First-principles data

- Rb2LiVCl6 (C2/m, monoclinic): r2SCAN+U cell volume per atom 25.1 Å³ per atom
- SrHgO2 (R-3m), holes: HSE06+SOC S (900 K, doping 1e+18 cm⁻³) 824 μV/K, S (900 K, doping 1e+19 cm⁻³) 626 μV/K, S (900 K, doping 1e+20 cm⁻³) 430 μV/K, S (900 K, doping 1e+21 cm⁻³) 247 μV/K
- Ca2BiScO6 (P2_1/c, monoclinic): r2SCAN u_rms(Sc) along a at 298 K 0.065 Å, b-axis RMS displacement of Sc at 298 K 0.063 Å, u_rms of Sc along c at 298 K 0.063 Å, u_rms(O) along a at 298 K 0.085 Å, b-axis RMS displacement of O at 298 K 0.085 Å, u_rms of O along c at 298 K 0.088 Å
- NiWO4 (C2/m, monoclinic): r2SCAN+U average on-site harmonic force constant for nickel 197 N/m, average on-site harmonic force constant for tungsten 872 N/m, average on-site harmonic force constant for oxygen 285 N/m